2-atom Zn cluster adsorbed on H-passivated Si(100)-2×1, one H bonded to every dimer atom, lowest-energy flat-lying configuration by r2SCAN+rVV10 => closest Zn···Zn contact within the cluster 2.69 angstrom, shortest distance to a surface H atom 2.80 angstrom, cluster charge by Bader (QTAIM) partitioning 0.21 e, sum of the Hirshfeld spin moments of the cluster atoms 0.0 μ_B, metal–support adhesion energy of the whole cluster, with the free cluster held in its adsorbed shape (positive if bound) 0.72 eV